Calculated properties

HSE06 gives Li3ClF2 [Immm, No. 71] a calculated E_g of 8.16 eV.
HSE06 predicts that FeMoF5 [C2/c] has a max. abs. magnetic moment per Fe atom (within atomic spheres) of 3.38 μB and a max. abs. magnetic moment per Mo atom (within atomic spheres) of 1.73 μB.